Q: What does GGA-PBE give for TiTa (space group No. 221)?
A: The bulk modulus is 148 GPa.

Task: estimate the r²SCAN result for RbAlF<sub>4</sub> (space group No. 127).
Answer: bulk modulus 52 GPa

Task: estimate the r²SCAN result for VCrP (space group P-62m).
Answer: bulk modulus 202 GPa

Task: estimate the r²SCAN result for YHfZr<sub>2</sub>N<sub>4</sub> (space group No. 160).
Answer: bulk modulus 242 GPa